W [Im-3m], free-standing 2.24 nm thick (110) film, 10 atomic layers / r2SCAN meta-GGA / density of states at the Fermi level: 0.499 states/(eV atom)
Al3Ta [#139], Ta-site vacancy, D022 structure / PBEsol + transition-state theory with r2SCAN vibrations (remark: the same calculation in r2SCAN missed its lab check on diffusion in compounds; a lower path may exist) / lg D of the defect itself, ⊥ c, 300 °C, D in cm² s⁻¹: -36.5
a-In–Ga–Zn–O with cation ratio In:Ga:Zn = 1:1:2, Ga atom (neighbours O at 1.79, 1.84, 1.85 and 1.87 Å; nearest metal Zn at 2.63 Å), defect-free, quenched sample 6 / LAK ΔSCF on r2SCAN geometries (remark: not checked against measurements; a learned potential made the glass) / Ga 2p BE shift vs. mean Ga BE of the defect-free film: -0.45 eV
isolated neutral Ca–Zr diatomic system, lowest electronic state found, spin-unrestricted / scalar-relativistic MP2 (remark: unlike r2SCAN's) / 2M_S at R = 0.6 Å: 0.00 / 2M_S at R = 0.8 Å: 0.00 / 2M_S at R = 1 Å: 2 / 2M_S at R = 1.8 Å: 0.00 / 2M_S at R = 2 Å: 0.00
bond cleavage in CH3CH2OH* yielding CH3CHOH* and H* on the (0001) facet of Ru after preadsorption of 1.9 C5H4Et per nm², 1.59 nm² cell / harmonic transition-state theory on RPBE//rev-vdW-DF2 (remark: the reactant is unbound in this method, so this means little) / log10 of the rate constant of the forward reaction in s⁻¹ at 200 °C: 1.8 / log10 of the rate constant of the forward reaction in s⁻¹ at 300 °C: 3.7 / log10 of the rate constant of the forward reaction in s⁻¹ at 400 °C: 5.1
Si dangling bond (backed by three O) near the interface of SiO2 on Si(001) under 1.5% biaxial compression, 3.3 Å into the amorphous SiO2 from interface 2 / r2SCAN meta-GGA (remark: one site in one model; the same calculation in HSE06 missed its lab check) / effective correlation energy U_eff at charge state 0: 1.82 eV
low-density amorphous structure of InGaZnO4 at 4.75 grams per cubic centimetre, O atom (bonded to 2 Ga and 1 Zn at 1.81 to 2.00 Å), defect-free, quenched sample 8 / HSE06 on r2SCAN geometries (remark: such values missed their lab check; a learned potential made the glass) / ¹⁷O quadrupolar coupling constant C_Q: 5.08 MHz
the reaction RhCl(PF3)* → Rh(PF3)* + Cl* on Al/Rh-terminated RhAl(110) / harmonic transition-state theory on RPBE//rev-vdW-DF2 (remark: the saddle has no imaginary mode on a rigid slab) / log10 of the rate constant of the forward reaction in s⁻¹ at 200 °C: 9.2 / log10 of the rate constant of the forward reaction in s⁻¹ at 300 °C: 9.8 / log10 of the rate constant of the forward reaction in s⁻¹ at 400 °C: 10.2 / 300 °C reverse rate constant per site at unit coverages, log10(k/s⁻¹): 10.7